Compound & Case & Theory & Remark & Dissociation energy for release of a free H atom, defect charge q = +2 in both initial and final states [eV] \\
\hline
near-interface V_O–H complex for SiO$_{2}$ on polar-face 4H-SiC & 5.0 Å into a-SiO$_{2}$ from interface 1, SiO$_{2}$/4H-SiC(0001) (Si face) & HSE06 & one site in one model; the passivant doesn't stay bonded at the defect; its depth differs with its charge; not checked against measurements & 1.68 \\